Calculated properties

Formula, Space group, Case, Method, Remark, Result
molybdenum antimonide (Mo₂Sb₃), C2/m, "(100) face, d_slab = 17.8 Å", DFT-LDA, -, density of states within about 0.2 eV of the Fermi level 0.501 states/eV per atom
beryllium zinc sulfide (BeZn₄S₅), R3m, "(112̄0) face, d_slab = 7.4 Å", GAM, -, ionization potential 6.30 eV
intermetallic Mg₂YIn₃, Cmmm, "(100) face, d_slab = 4.5 Å", GGA-PBEsol, -, surface energy 0.90 J/m²
ordered GaTe₀.₅S₀.₅, P3̄m1, -, r2SCAN+D3(BJ), -, volume 25.7 Å³ per atom
TiNb2Mo, F-43m, "(110) surface, 4.5 Å film", r²SCAN, -, density of states within about 0.2 eV of the Fermi level 1.423 states/eV per atom
In₆AuCuPt₄La₆, P6̄2m, -, PET-MAD-S 1.6 (machine-learned potential), -, elastic Debye temperature 225.0 K
mercury manganese fluoride (HgMnF₆), C2/m, -, HSE06+D3(BJ), -, net moment 0.38 μB per atom
NaSO2Br, P21/m, "(010) surface, 11.0 Å film", DFT-LDA, doubtful: it includes the strain energy of another functional's geometry, surface energy 0.15 J/m²
intermetallic Co₂Pt₃Cu, P4/mmm, "(101) face, d_slab = 7.8 Å", GGA-PBEsol, -, surface energy 2.36 J/m²
NaRuPb2O6, P21/c, -, GGA-PBEsol, -, calculated band gap 0.00 eV
ordered In₀.₂₅Ga₀.₂₅Al₀.₅P, P4̄m2, "neutral V_Al defect (site 1 of 3), 32-atom host supercell, chemical potentials taken from the elemental phases", SevenNet-l3i5 (machine-learned potential), -, defect formation energy 4.20 eV
titanium silicide (TiSi₂), P3₂12, "Ga_Ti defect, site fraction 1/9", GGA-PBEsol, -, substitution energy 3.33 eV
tin platinum sulfide (Sn₂PtS₆), C2/m, "atomically thin sheet, 2 monolayers", rev-vdW-DF2, -, cleavage energy 0.32 J/m²
Ni₆Ca₂GeC, R3̄m, "Co_Ni defect, site fraction 1/24", SevenNet-0 (machine-learned potential), -, substitution energy 0.39 eV
TiWAl6, C2/m, "Zr substituting for Ti, 1 in 6", r²SCAN, -, lattice constant a 9.236 Å; lattice constant b 3.793 Å; lattice constant c 7.635 Å; mean distance from the doped site to its 12 nearest neighbours 2.823 Å; change in volume per atom 0.931 %
TaFeRhZn, F-43m, "(110) surface, 4.2 Å film", GGA-PBEsol, -, net moment 0.24 μB per atom
barium palladium silicide (BaPdSi), P2₁3, "(001) face, d_slab = 13.3 Å", GGA-PBEsol, -, surface energy 1.03 J/m²
lanthanum copper phosphide (LaCu₂P₂), -, "(101̄1)-oriented film, thickness ≈ 12 Å, indices referred to the ordered cell, Zr substituted for the outermost La", HSE, -, density of states within about 0.2 eV of the Fermi level 0.358 states/eV per atom
ordered BaSe₀.₅Te₀.₅, P4/mmm, "(110) face, d_slab = 13.5 Å", TASK, -, ionization potential 4.42 eV
intermetallic Ag₅Cu₂, C2/m, "(100) face, d_slab = 9.5 Å", r²SCAN, -, surface energy 1.23 J/m²
MAX-phase GaNb₂C, -, "(112̄0) face, d_slab = 6.2 Å", GGA-PBEsol, -, work function 3.59 eV
SiO2, P212121, "Pt substituting for Si (site 1 of 2), 6.25% Pt", GGA-PBEsol, -, net spin moment of the cell 2 μB; largest spin moment on one atom 0.742 μB
lanthanum aluminum silicide (La₂AlSi), Pmc2₁, "neutral V_La defect (15-fold site), 32 atoms per supercell", HSE, -, density of states within about 0.4 eV of the Fermi level 0.678 states/eV per atom
SnSi₅CGe₅, Pmm2, "neutral V_Sn defect, 48 atoms per supercell", r²SCAN, -, density of states within about 0.4 eV of the Fermi level 0.099 states/eV per atom